First-principles data

1. amorphous InGaZnO4 (a-InGaZnO4), Zn atom (bonded to 4 O; 2.52 Å from the defect) at an O vacancy holding two H (charge +2; as one H on metal and a hydroxyl; the missing O was bonded to 3 In and 1 Ga; nearest metals In at 2.1 Å, In at 2.2 Å, Ga at 2.3 Å, In at 2.4 Å and Ga at 3.4 Å): DFT (r2SCAN) (remark: such values missed their lab check; a learned potential made the glass) QCC C_Q for Zn-67 15.8 MHz, EFG asymmetry parameter η 0.83